Simulation summary

B2 NiAl, vanadium at the Al position, 1 in every 16 substituted | LDA (remark: doubtful: it includes the strain energy of another functional's geometry) | substitution energy 1.51 eV
Cr$_{2}$MnZnF$_{8}$ in C2/m | vdW-DF2 (remark: not the ground state; doubtful) | theoretical maximum bandgap in the neighbourhood of the Fermi energy 0.354 eV
Y$_{2}$PtSi, film, in (001) orientation,, approximately 7 Å thick, indexed in the unit cell of the ordered structure | BLYP | theoretical band gap 0.00 eV
MoCo5 in P-62m, (10-10) surface, 7.5 Å film | PBEsol | surface energy γ 3.26 J/m2
BaBi$_{2}$As in C2/m | PBEsol | D(E) averaged from about 0.4 eV below to about 0.4 eV above E$_{F}$ 0.307 states/eV per atom | energy relative to the composition-weighted average of BaAs$_{3}$ and BaBi$_{3}$ in their C2/m forms 64.74 meV atom⁻¹
ZrTiAs in I4/mmm | r²SCAN-L (remark: doubtful: it includes the strain energy of another functional's geometry) | formation energy from the elements -1.00 eV/atom
MgNiZn11 in P-1, Ga substituting for Zn (next to 10 Zn), 1 in 22 | LDA (remark: doubtful: it includes the strain energy of another functional's geometry) | substitution energy 0.27 eV
Y$_{2}$Pd$_{2}$In in P4/mbm, (100) surface, t$_{film}$ = 7.7 Å | optB86b-vdW (remark: doubtful: it includes the strain energy of another functional's geometry) | surface energy γ 1.53 J/m2
PtCuZn$_{3}$ in C2/c, Au$_\text{Cu}$, 1 in every 6 substituted | PBEsol | substitution energy -0.09 eV
HgZnO$_{2}$ in I$\bar{4}$2d, Ag$_\text{Hg}$, 1 in every 8 substituted | vdW-DF-C09 (remark: doubtful: it includes the strain energy of another functional's geometry) | substitution energy 1.30 eV
Cu$_{3}$SbTe$_{4}$ in I$\bar{4}$2m | PET-OMAD-S (machine-learned potential) | bulk modulus B$_{0}$ 55 GPa
zincblende CdTe | sX-LDA | theoretical maximum bandgap in the neighbourhood of the Fermi energy 1.301 eV | theoretical HOMO-LUMO gap 1.301 eV [observed: band gap = 1.5 eV (sphalerite, at Γ)]
TaRu$_{3}$Co$_{2}$Al$_{4}$ in Amm2, (010) surface, t$_{film}$ = 6.3 Å | PBEsol | average nearest-neighbor distance 2.514 Å | slab thickness d between the centres of the outermost atoms 4.372 Å | smallest interatomic separation 2.428 Å
delafossite YCuO$_{2}$ in R$\bar{3}$m, Al$_\text{Cu}$, 1 in every 7 substituted | HSE06 | a 3.540 Å | cell parameter along the c axis 16.91 Å | mean distance between the dopant and its 2 nearest neighbours 1.740 Å | per-atom volume change ΔV/V$_{0}$ -0.086 %
Y$_{2}$TeS in P6$_{3}$/mmc | PET-MAD-S 1.6 (machine-learned potential) | formation energy from the elements -1.96 eV/atom
V2Co2RhPt in Pm | optPBE-vdW | D(E) averaged from about 0.4 eV below to about 0.4 eV above E$_{F}$ 1.138 states/eV per atom | energy relative to the composition-weighted average of V$_{2}$Rh$_{3}$Pt and V$_{2}$Co$_{3}$Pt in their Cmmm forms 3.327 meV atom⁻¹
Li8Rh4AlGa3 in P-43m | SCAN+rVV10 (remark: doubtful: the cell isn't fully relaxed) | V/N 12.8 Å^3/atom
HgGa2Se3Te in P1, neutral Ga vacancy (site 2 of 2), 35-atom cell, from the pure elements | r2SCAN | formation enthalpy 3.05 eV
Cs2SeF2Cl4 in I4/mmm, neutral Cs vacancy, 36-atom cell, from the pure elements | HSE06 (remark: doubtful: it includes the strain energy of another functional's geometry) | formation enthalpy 5.41 eV
MgHfCu$_{4}$ in F$\bar{4}$3m, Pd$_\text{Cu}$, 1 in every 16 substituted | r2SCAN | a 7.001 Å | mean distance between the dopant and its 6 nearest neighbours 2.546 Å | per-atom volume change ΔV/V$_{0}$ 1.206 %
M-type GdTaO$_{4}$, N$_\text{O}$ (3-fold site), 1 in every 16 substituted | MACE-MPA-0 (machine-learned potential) | substitution energy 4.67 eV
Cs$_{2}$CaSe$_{2}$ in C2/c, S$_\text{Se}$, 1 in every 12 substituted | HSE06 | theoretical maximum bandgap in the neighbourhood of the Fermi energy 3.069 eV | theoretical HOMO-LUMO gap 3.069 eV
alpha-PbO$_{2}$ in Pbcn, Ga$_\text{Pb}$, 1 in every 8 substituted | r2SCAN | substitution energy -0.59 eV
Sn$_{2}$TiO$_{4}$ in P4$_{2}$/mbc, Ni$_\text{Sn}$, 1 in every 8 substituted | HSE06 | a 8.482 Å | cell parameter along the c axis 5.936 Å | mean distance between the dopant and its 3 nearest neighbours 1.874 Å | per-atom volume change ΔV/V$_{0}$ -0.958 %
Fe$_{5}$Pt$_{4}$Ni$_{7}$ in Pmmm, Zn$_\text{Ni}$ (site 1 of 5), 7.14% Zn doping | GAM | D(E) averaged from about 0.4 eV below to about 0.4 eV above E$_{F}$ 0.801 states/eV per atom | spin polarization around the Fermi energy -65.19 % | cell spin magnetic moment 43.06 μB | maximum site-projected spin moment 3.191 μB
HfTaN$_{2}$ in P$\bar{3}$m1, (10$\bar{1}$0) surface, t$_{film}$ = 5.2 Å | HSE12s (remark: doubtful: it includes the strain energy of another functional's geometry) | surface energy γ 1.67 J/m2
Sr$_{4}$SSe$_{3}$ in P2/c | r²SCAN+D3(BJ)-ATM+SOC (remark: doubtful) | electron effective mass m* 0.40 mₑ
Pd$_{2}$Au$_{4}$In$_{5}$Sn$_{3}$ in P1 | PET-OMAD-S (machine-learned potential) | isotropic shear modulus μ (Hill approximation) 14.19 GPa | E$_{VRH}$ 39.72 GPa | maximum zone-centre phonon frequency ω$_{max}$ of the modelled cell 179.5 1/cm | Voigt-Reuss-Hill Poisson ratio ν$_{VRH}$ 0.400 | longitudinal wave speed c$_{L}$ in a polycrystal 2.843 km/s | S-wave velocity of the polycrystalline material 1.162 km/s
L12 Pt$_{3}$Sn | vdW-DF2 | D(E) averaged from about 0.4 eV below to about 0.4 eV above E$_{F}$ 0.413 states/eV per atom
Ni7LiCu4 in Pmm2 | MACE-MPA-0 (machine-learned potential) | formation energy from the elements 0.00 eV/atom
Tl$_{5}$In$_{3}$C$_{6}$ in Pm | r2SCAN | density 9.220 g/cm3 | average nearest-neighbor distance 2.279 Å | a 6.597 Å | b-axis length 3.804 Å | cell parameter along the c axis 10.56 Å | conventional-cell β 102.0 °
ZrSe2 in P63/mmc, I substituting for Se (site 2 of 2), 1 in 24 | r²SCAN+D3(BJ)-ATM | substitution energy -0.03 eV